Simulation summary

TlLa2CuO6 (R-3); r²SCAN; formation energy from the elements -2.16 eV atom⁻¹
antimony(V) fluoride (C2/m, No. 12); r2SCAN+D4; formation energy from the elements -2.41 eV atom⁻¹
U(PO4)Cl (Cmcm); r2SCAN+U; formation energy from the elements -2.89 eV atom⁻¹
Be2Ti2O5 (C2/m, No. 12); GGA-PBE; formation energy from the elements -2.77 eV atom⁻¹
Mg3ZnSe4 (P-43m); HSEsol; formation energy from the elements -1.26 eV atom⁻¹
Sc2IrIn8 (P4/mmm); r²SCAN; formation energy from the elements -0.40 eV atom⁻¹
Sr2CuMnO5 (P4_2/mmc, No. 131); r²SCAN; formation energy from the elements -2.29 eV atom⁻¹
β-silylpotassium (Pnma, No. 62); GGA-PBE; formation energy from the elements -0.14 eV atom⁻¹
Nb6RhGa (Pm-3, No. 200); GGA-PBE; formation energy from the elements -0.25 eV atom⁻¹
Al3PSe3 (Amm2, No. 38); r²SCAN; formation energy from the elements -0.92 eV atom⁻¹
NaLi2AlF6 (R3); r²SCAN; formation energy from the elements -3.44 eV atom⁻¹
Co2Rh4ZnGa (R-3m); GGA-PBE; formation energy from the elements -0.20 eV atom⁻¹